First-principles data

We ran DFT-r2SCAN on IrAuS4 (space group P2/m) (+2.25% biaxial strain parallel to (001)) and found that its energy relative to the unstrained cell is 11.81 meV/atom and its mean in-plane stress, positive in tension is 4.276 GPa.